2×1-reconstructed clean Ge(001), reaction BH3(g) → BH2* + H* (dissociative adsorption) at the two atoms of one dimer (bare Ge and bare Ge), in-plane supercell area 2.56 nm²
functional: r²SCAN+rVV10
remark: other bonds change too
B-Ge bond length of the newly formed bond in the product: 1.99 Å
H-Ge bond length of the newly formed bond in the product: 1.55 Å

otherwise H-passivated Si(110) surface, reaction BH3(g) → BH2* + H* (dissociative adsorption) at two bonded surface atoms (bare Ge and bare Ge), in-plane supercell area 1.25 nm²
functional: r²SCAN+rVV10
B-Ge bond length of the newly formed bond in the product: 1.99 Å
H-Ge bond length of the newly formed bond in the product: 1.54 Å